At the LAK level, KLi2P (Pmmn) shows a calculated density of 1.63 g cm⁻³ and a decomposition energy (negative if stable) of -24 meV/atom.
According to r²SCAN+rVV10, ThOBr (P4/nmm) has a calculated density of 8.55 g cm⁻³, a cohesive energy per atom of 6.33 eV per atom and a density of states at the Fermi level of 0.511 per eV per atom.
At the r²SCAN+rVV10 level, NaScTeSe (P3m1) shows a calculated density of 4.45 g cm⁻³, a decomposition energy (negative if stable) of 27 meV/atom and a cohesive energy per atom of 4.24 eV per atom.
At the r²SCAN+rVV10 level, Ag2MnO2 (C2/m) shows a calculated density of 7.75 g cm⁻³, a decomposition energy (negative if stable) of 64 meV/atom, a cohesive energy per atom of 4.28 eV per atom and a density of states at the Fermi level of 0.33 per eV per atom.
According to r²SCAN+U, Li₂VIO₇ (P-1) has a calculated density of 4.25 g cm⁻³.
According to r²SCAN+rVV10, In(TeO3)F (P21/c) has a calculated density of 6.16 g cm⁻³, a decomposition energy (negative if stable) of 13 meV/atom and a cohesive energy per atom of 4.19 eV per atom.
At the r2SCAN level, YCrOTe2 (C2/m) shows a calculated density of 6.33 g cm⁻³, a decomposition energy (negative if stable) of 118 meV/atom, a cohesive energy per atom of 4.74 eV per atom and a density of states at the Fermi level of 0.23 per eV per atom.
According to r²SCAN+U, fresnoite-type Rb₂V₃O₈ has a calculated density of 3.38 g cm⁻³ and a decomposition energy (negative if stable) of -26 meV/atom.
According to r²SCAN+rVV10, NaFeSe2 (I-42d) has a calculated density of 3.81 g cm⁻³, a decomposition energy (negative if stable) of 32 meV/atom and a cohesive energy per atom of 3.60 eV per atom.
At the r2SCAN level, LiAl₂ (Fd-3m) shows a calculated density of 1.84 g cm⁻³, a cohesive energy per atom of 2.96 eV per atom and a density of states at the Fermi level of 0.37 per eV per atom.
According to PBE, Pb₂Sb₄Te₂Se₃ (R-3m) has a calculated density of 6.73 g cm⁻³, a decomposition energy (negative if stable) of 9 meV/atom, a cohesive energy per atom of 2.95 eV per atom and a density of states at the Fermi level of 0.024 per eV per atom.
At the r²SCAN+U level, RbNiO₂ (I-42d) shows a calculated density of 4.56 g cm⁻³ and a decomposition energy (negative if stable) of 57 meV/atom.
According to PBE, hexagonal Ti₃Sn has a calculated density of 6.04 g cm⁻³, a decomposition energy (negative if stable) of -36 meV/atom, a cohesive energy per atom of 5.05 eV per atom and a density of states at the Fermi level of 1.16 per eV per atom. In the lab, it shows a density of 6 g/cm³.
At the r2SCAN level, LiCu₃Si (R3m) shows a calculated density of 6.44 g cm⁻³, a decomposition energy (negative if stable) of 57 meV/atom, a cohesive energy per atom of 3.71 eV per atom and a density of states at the Fermi level of 0.23 per eV per atom.
According to r2SCAN, LiAlH₄ (P3₁21) has a calculated density of 0.81 g cm⁻³ and a cohesive energy per atom of 2.61 eV per atom. Experimentally, LiAlH4 (P21/c) has a cohesive energy of 1472.7 kJ/mol (298 K). Experimentally, LiAlH4 (monoclinic, P21/c) has a density of 0.92 g/cm³ (298 K).
According to PBE, Cs₆Na₂Sn (Fm-3m) has a calculated density of 2.07 g cm⁻³, a decomposition energy (negative if stable) of 107 meV/atom, a cohesive energy per atom of 1.04 eV per atom and a density of states at the Fermi level of 0.57 per eV per atom.
At the r2SCAN level, YScMgCd (F-43m) shows a calculated density of 4.58 g cm⁻³, a decomposition energy (negative if stable) of 18 meV/atom, a cohesive energy per atom of 2.94 eV per atom and a density of states at the Fermi level of 0.92 per eV per atom.
At the r2SCAN level, Rh4Pb5 (Fmmm) shows a calculated density of 12.60 g cm⁻³, a decomposition energy (negative if stable) of 2 meV/atom, a cohesive energy per atom of 4.12 eV per atom and a density of states at the Fermi level of 0.38 per eV per atom.
According to r²SCAN+rVV10, Li₄TiS₄ (Cmcm) has a calculated density of 1.98 g cm⁻³, a decomposition energy (negative if stable) of 65 meV/atom and a cohesive energy per atom of 4.12 eV per atom.
According to r²SCAN+rVV10, ZrIBr₂ (Pmmn) has a calculated density of 4.65 g cm⁻³, a decomposition energy (negative if stable) of 5 meV/atom and a cohesive energy per atom of 4.02 eV per atom.
According to r2SCAN, MgBe2O3 (Cmc21) has a calculated density of 3.06 g cm⁻³, a decomposition energy (negative if stable) of 56 meV/atom and a cohesive energy per atom of 5.89 eV per atom.
At the r²SCAN+U level, NaTiF₄ (Pbcn) shows a calculated density of 3.08 g cm⁻³ and a decomposition energy (negative if stable) of -24 meV/atom.
According to PBE, CsCuO (I4/mmm) has a calculated density of 4.60 g cm⁻³, a decomposition energy (negative if stable) of 13 meV/atom and a cohesive energy per atom of 3.41 eV per atom.
At the r²SCAN+U level, K₂Ni₂CoF₉ (P4/nmm) shows a calculated density of 3.81 g cm⁻³ and a decomposition energy (negative if stable) of 27 meV/atom.
According to r2SCAN, Ca2FeO3Cl (P4/nmm) has a calculated density of 3.63 g cm⁻³, a decomposition energy (negative if stable) of 2 meV/atom and a cohesive energy per atom of 5.27 eV per atom.
According to PBE, half-Heusler TiPtGe has a calculated density of 9.76 g cm⁻³ and a cohesive energy per atom of 5.72 eV per atom.
At the PBE level, Hf₃Ge₂B₄ (Cmmm) (non-spin-polarized) shows a calculated density of 9.82 g cm⁻³, a cohesive energy per atom of 6.36 eV per atom and a density of states at the Fermi level of 0.23 per eV per atom.
According to r2SCAN, Au2MnAl (P4/mmm) has a calculated density of 12.26 g cm⁻³, a decomposition energy (negative if stable) of 9 meV/atom, a cohesive energy per atom of 3.79 eV per atom and a density of states at the Fermi level of 0.28 per eV per atom.
According to r²SCAN+U, FeIn₂GaO₆ (P-6m2) has a calculated density of 6.42 g cm⁻³ and a decomposition energy (negative if stable) of 6 meV/atom.
At the r2SCAN level, Ba2MgUO6 (Fm-3m) shows a calculated density of 7.12 g cm⁻³ and a cohesive energy per atom of 6.14 eV per atom.
At the r2SCAN level, Ba₄SnTeS₄ (Pmn2₁) shows a calculated density of 4.63 g cm⁻³ and a cohesive energy per atom of 4.53 eV per atom.
According to r2SCAN, LiBH₄ (I-42m) has a calculated density of 0.79 g cm⁻³ and a cohesive energy per atom of 3.20 eV per atom. In experiments on LiBH4 (Pnma), the density is 660 kg/m³ (298 K).